First-principles data

Within r²SCAN, TaRu2Al [Fm-3m] (using the TaCo2Al cell parameters) (remark: without LO-TO splitting) is found to have a highest zone-center phonon frequency of 372 cm-1.

Within DFT-LDA, LaAlSn2 [P-3m1] is found to have a density of states within about 0.2 eV of the Fermi level of 0.433 states/eV per atom.

Ba2HfZrSi2O10 [P-1] was studied in OFR2, where its formation energy equals -3.23 eV/atom.

In6Al2P5As3 [Cm] was studied in vdW-DF3-opt2, where its hole mass (harmonic mean over directions) equals 0.115 m_e.